Q: What does r²SCAN give for V2Ni3Rh3 (Pmmm, #47)?
A: The mean Bader effective charge QB of V is 1.23 e, the mean Bader effective charge QB of Ni is -0.19 e and the mean Bader effective charge QB of Rh is -0.63 e.

Task: estimate the r²SCAN result for Hf2Pt3Cu (P4mm, #99).
Answer: DOS at the Fermi level 0.28 per eV per atom